Computed values

According to RPBE on rescaled rev-vdW-DF2 geometries, an atomic O overlayer on Mo3Si(110) with Si termination (10.3 O atoms/nm²) (remark: the same calculation in rev-vdW-DF2 missed its lab check on pure metals) has an integral adsorption energy per O atom relative to gaseous H2O − H2, negative if exothermic of -0.40 eV.